DFT results

compound, system, theory, remark, result
α-cristobalite SiO2(101) with 4.9 NH2 per nm², "reaction N-H* + Hf(MeCp)2Me(OMe) → N-Hf(MeCp)2Me* + MeOH (Hf(MeCp)2Me(OMe) = methoxo(methyl)bis(methylcyclopentadienyl)hafnium), 1.63 nm² cell, gas at 10 Pa", transition-state theory on HSE06-D3(BJ)//r2SCAN+rVV10, "r2SCAN+rVV10 missed its lab check on sticking probabilities; the slab has a lower form; the surface is metastable, as it has a lower form", "activation energy for reaction out of the adsorbed state from the Arrhenius equation at 250 °C 1.19 eV; log10 of the first-order rate constant for reaction of the adsorbed species, in s⁻¹, at 250 °C -1.5; log10(k_rev/s⁻¹) at 250 °C 12.8; lg of the reactive collision probability at the surface at 250 °C -11.1"
a-HfO2 (6.7 OH/nm²), "reaction Hf(NMe2)4 → HfC8H24N4(H)* (in which the surface's O-H bond parts, with what it took from the surface in brackets; Hf(NMe2)4 = tetrakis(dimethylamido)hafnium) at a full inhibitor layer of FC6H4NH2 (bound by FC6H4NH2 + OH* → C6H5NF* + H2O; 3.3 per nm²), 1.19 nm² cell, gas at 10 Pa", transition-state theory on rev-vdW-DF2//r2SCAN+rVV10, not checked against measurements; one patch of a glass that a learned potential made; with estimated vibrations, "log10 of the first-order rate constant for reaction of the adsorbed species, in s⁻¹, at 250 °C 4.6"
bare TiN(100), "reaction Ru(tmm)(CO)3 → Ru(tmm)(CO)2* + CO* (Ru(tmm)(CO)3 = tricarbonyl(trimethylenemethane)ruthenium) at a full inhibitor layer of methanesulfonic acid (bound by MeSO3H → CH3SO3* + ½ H2; 5.6 per nm²), less one molecule per cell,, 1.78 nm² cell", r2SCAN+rVV10, its electronic state is in doubt, reacting Ru-C distance at the transition state 3.07 Å; reacting C-Ti distance at the transition state 3.48 Å
bare ruthenium(0001), "reaction HfCp2Me2 → Hf(C5H5)Me2* + C5H5* (HfCp2Me2 = bis(cyclopentadienyl)dimethylhafnium) at a full inhibitor layer of 3-hexyne (bound by hexyne → C6H9* + ½ H2; 3.2 per nm²), 1.57 nm² cell", optB88-vdW//r2SCAN+rVV10, "not checked against measurements; from a constrained structure, not a true saddle", transition-state energy relative to the separated reactants 3.37 eV; barrier height measured from the adsorbed state 4.19 eV
bare Cu(111), "reaction [C5H7O2]* + HfCp(OMe)3 → OMe* + [C5H7O2]Hf(C5H5)(OMe)2* (HfCp(OMe)3 = (cyclopentadienyl)trimethoxohafnium) at a full inhibitor layer of acetylacetone (enol) (bound by Hacac → C5H7O2* + ½ H2; 2.7 per nm²), 1.48 nm² cell", r2SCAN+rVV10, "not checked against measurements; a product has no bond to the surface, and might desorb", reaction energy from the separated reactants to the adsorbed products -0.91 eV
bare tungsten(110), "reaction [C4H9S]* + HfCp(NMe2)3 → NMe2* + [C4H9S]Hf(C5H5)(NMe2)2 (HfCp(NMe2)3 = (cyclopentadienyl)tris(dimethylamido)hafnium) at a full inhibitor layer of butanethiol (bound by BuSH → C4H9S* + ½ H2; 6.1 per nm²), less one molecule per cell,, 1.48 nm² cell, gas at 10 Pa", transition-state theory on rev-vdW-DF2//r2SCAN+rVV10, "not checked against measurements; from a constrained structure, not a true saddle; the reference layer relaxed to a lower form; with estimated vibrations", "log10 of the first-order rate constant for reaction of the adsorbed species, in s⁻¹, at 250 °C -68.0"